Computed values

Crystal	Case	Method	Remark	C_Q(¹¹⁵In) [MHz]
InGaZnO4 with an amorphous structure	In atom (bonded to 6 O; to 5 O without the defect; 2.88 Å from the defect) at interstitial H (charge -1; as a hydroxyl; nearest metals Zn at 2.4 Å, Zn at 2.6 Å, In at 2.8 Å, In at 2.8 Å and In at 2.9 Å)	HSE06 on r2SCAN geometries	such values missed their lab check, which had only other elements; a learned potential made the glass; it may ionize in a larger cell; metals trap two of the electrons, and in HSE06 such forms are almost never as stable as charge +1; the sign means little, as η is near 1	-273